Calculated properties

Calculations on Pd2Pt6GeSi7 [Pm] with r2SCAN yield a volume of 15.3 Å³/atom.

With CHGNet 0.3.0 (machine-learned potential), we obtain for CdZnTe2 [P3m1] (+1.5% biaxial strain in the (0001) plane) an energy relative to the unstrained cell of 1.351 meV/atom and a mean in-plane stress, positive in tension of 0.427 GPa.

Calculations on cubic TiBaO₃ [Pm3̄m] (-3% (110) biaxial strain) with PBE yield a computed smallest direct gap of 1.741 eV. Experimentally, unstrained TiBaO3 (Pm-3m) has a band gap of 3.41 eV (thermal gap from high-temperature equilibrium conductivity (above 600 C), conductivity minimum vs PO2).

Calculations on AlIn₆As₄Sb₃ [Imm2] (-1% (001) biaxial strain) with PBE+D3(BJ) yield a volume of 30.4 Å³/atom.